Computed values

* amorphous SiO2 surface bearing 4.1 OH groups per nm², reaction O-[C3H9Si]* + HfCp2Cl2 → O-Hf(C5H5)2Cl* + [C3H9Si]Cl (HfCp2Cl2 = dichlorobis(cyclopentadienyl)hafnium) at a full inhibitor layer of (dimethylamino)trimethylsilane (bound by SiMe3(NMe2) + H* → SiC3H9* + C2H7N; 2.8 per nm²), supercell area 1.45 nm², p_gas = 10 Pa: transition-state theory on optB88-vdW//r2SCAN+rVV10 (remark: not checked against measurements; a higher saddle may lie on the way; one patch of a glass that a learned potential made; the slab has a lower form; with estimated vibrations) log10 of the net rate per site in s⁻¹, ignoring competing reactions (150 °C) -25.5, log10 of the net rate per site in s⁻¹, ignoring competing reactions (250 °C) -21.3, log10 of the net rate per site in s⁻¹, ignoring competing reactions (350 °C) -18.4